Calculated properties

| Crystal | Space group | Case | Functional | Quadrupole coupling eQVzz/h of ⁶⁷Zn [MHz] | Field-gradient asymmetry η | Net spin on the atom (in its Voronoi cell) [electrons] | Net s spin on the atom (in its PAW sphere) [electrons] | Net p spin on the atom (in its PAW sphere) [electrons] | Net d spin on the atom (in its PAW sphere) [electrons] |
|---|---|---|---|---|---|---|---|---|---|
| wurtzite ZnO | P63mc | Li on Zn's site next to N on O's site, charge -1, spin 1/2, about C3v symmetry, nucleus: Zn with 1 N at 1.93 Å and 3 O at 1.98 to 2.02 Å, 1.93 Å from the atom with the most spin, mean of 3 alike | DFT-HSE06 | -18.9 | 0.85 | 0.012 | -0.006 | -0.003 | 0.019 |